formula, system, theory, remark, result
splitting of chemisorbed SiH₃F into adsorbed SiH₂F and a hydrogen adatom on Si-terminated NbSi₂(101̄2), -, r2SCAN+rVV10//rev-vdW-DF2, the same calculation in rev-vdW-DF2 missed its lab check, "activation energy from the adsorbed reactant 0.06 eV; transition-state level on the energy profile, with the gas-phase reactant as zero -1.03 eV"
dissociation of adsorbed CH₂CH into adsorbed C₂H₂ and adsorbed H on the Si-terminated (021) surface of C49-TiSi₂ (indexed with a < c < b), -, r2SCAN+rVV10//rev-vdW-DF2, the same calculation in rev-vdW-DF2 missed its lab check, activation energy from the adsorbed reactant 0.78 eV
the reaction Al(acac)* → Al* + acac* on Ir(111), acac: acetylacetonate, r2SCAN+rVV10//rev-vdW-DF2, the same calculation in rev-vdW-DF2 missed its lab check; DFT didn't follow the whole path, activation energy from the adsorbed reactant 2.06 eV
splitting of chemisorbed SiH₃N(CH₃)₂ into adsorbed SiH₂N(CH₃)₂ and a hydrogen adatom on Si-terminated NiSi₂(111), -, optB88-vdW//rev-vdW-DF2, the same calculation in rev-vdW-DF2 missed its lab check, "activation energy from the adsorbed reactant 0.33 eV; transition-state level on the energy profile, with the gas-phase reactant as zero -0.64 eV"
"Cl loss from SiCl₂OC(CH₃)(CHC(CH₃)(O))* to form SiClOC(CH₃)(CHC(CH₃)(O))* + Cl* on IrSi(011) (Si-terminated, axis convention b < a < c)", -, rev-vdW-DF2, this method missed its lab check, activation energy from the adsorbed reactant 0.13 eV
reaction NH3* → NH2* + H* on Ru(0001) precovered with 1.9 chd per nm², "1.59 nm² cell, chd: 1,3-cyclohexadiene", RPBE//rev-vdW-DF2, -, "activation energy from the adsorbed reactant 1.24 eV; Ea of the reverse step, with the products adsorbed apart as the reference 1.48 eV"
"H-transfer step from adsorbed CH₂NH to the Cu(111) surface, CH₂NH* → CHNH* + H*", -, optB88-vdW//rev-vdW-DF2, the same calculation in rev-vdW-DF2 missed its lab check, "activation energy from the adsorbed reactant 1.25 eV; transition-state level on the energy profile, with the gas-phase reactant as zero 0.49 eV"
splitting of chemisorbed AlHI₂ into adsorbed AlI₂ and a hydrogen adatom on Al-terminated Al₃Ti(110), -, rev-vdW-DF2, this method missed its lab check, "activation energy from the adsorbed reactant 0.40 eV; transition-state level on the energy profile, with the gas-phase reactant as zero -1.93 eV"
reaction Hacac* → acac* + H* on Ni/Si-terminated NiSi(111), "Hacac: acetylacetone (enol), acac: acetylacetonate", RPBE//rev-vdW-DF2, -, "activation energy from the adsorbed reactant 0.15 eV; transition-state level on the energy profile, with the gas-phase reactant as zero 0.13 eV"
formation of MoO₂Br* and Br* from MoO₂Br₂* on the Mo/N-terminated β-Mo₂N(001) slab, -, optB88-vdW//rev-vdW-DF2, the same calculation in rev-vdW-DF2 missed its lab check; it probably has a faster way to split, "activation energy from the adsorbed reactant 0.17 eV; transition-state level on the energy profile, with the gas-phase reactant as zero -5.36 eV"
the reaction CCC* → C2* + C* on Al-terminated γ-TiAl(110), -, RPBE//rev-vdW-DF2, the surface itself rearranges; a much lower path may exist, activation energy from the adsorbed reactant 1.73 eV
the reaction Rh(CH2CHCH2)(CH2CHCH)* → Rh(CH2CHCH2)* + CH2CHCH* on Rh(111), -, RPBE//rev-vdW-DF2, the saddle has no imaginary mode on a rigid slab, activation energy from the adsorbed reactant 0.20 eV
the reaction H2* → 2 H* on Mo(110) precovered with 1.1 PhEt per nm², "1.75 nm² cell, PhEt: ethylbenzene", optB88-vdW//rev-vdW-DF2, the same calculation in rev-vdW-DF2 missed its lab check on clean surfaces' barriers; it may split as it lands, activation energy from the adsorbed reactant 0.07 eV
dissociation of cyclo[CH(SiI)CHCHCHCH]* into cyclo[CH(Si)CHCHCHCH]* and I* on Sc/Si-terminated ScSi(010) (c < a < b setting), -, optB88-vdW//rev-vdW-DF2, "the same calculation in rev-vdW-DF2 missed its lab check; the path may rise further; a lower path, on which other bonds change too, may exist; the barrier may be far too high, as the path may not begin at the reactant's lowest pose; only an estimate, as no saddle converged", activation energy from the adsorbed reactant 0.79 eV
dissociation of adsorbed AlHI into adsorbed AlH and I on the Al/Ni-terminated NiAl(110) surface, -, RPBE//rev-vdW-DF2, -, activation energy from the adsorbed reactant 0.39 eV
splitting of chemisorbed MoH₂ into adsorbed MoH and a hydrogen adatom on Si-terminated Mo₃Si(110), -, r2SCAN+rVV10//rev-vdW-DF2, the same calculation in rev-vdW-DF2 missed its lab check, activation energy from the adsorbed reactant 0.23 eV